DFT results

## Ga3Al2B10P15 (P1), short dopant–dopant distance
DFT (PBEsol) results
remark: doubtful: the reference from which the result counts may be unsound
interaction energy of the pair (negative for attraction): 0.164 eV